Crystal  Method  Remark  Total activation energy for diffusion along [1-10] [eV]  Total activation energy for diffusion along [11-1] [eV]  Activation energy in the easiest direction minus the bulk value [eV]  Qgb,min − Q_bulk + E_seg [eV]
Re GB diffusion in bcc Mo (along the Σ3(112)[1-10] STGB)  DFT (r2SCAN)  this method missed its lab check  4.29  4.08  -0.49  -0.64
F diffusion along the Σ3 (112)[1-10] symmetric tilt grain boundary in fcc Rh  DFT-PBEsol  the same calculation in r2SCAN missed its lab check  0.79  2.54  -1.68  -2.71